formula, space group, functional, electric field gradient Vzz at Sn [×10²¹ V/m²], EFG asymmetry parameter η at the Sn site, electric field gradient Vzz at Bi [×10²¹ V/m²], EFG asymmetry parameter η at the Bi site, magnitude of the Bi quadrupole coupling constant [MHz], highest NQR transition frequency for Bi [MHz]
Mg4SnBi, C2/c, r2SCAN meta-GGA, -4.47, 0.09, -13.4, 0.77, 137, 21.6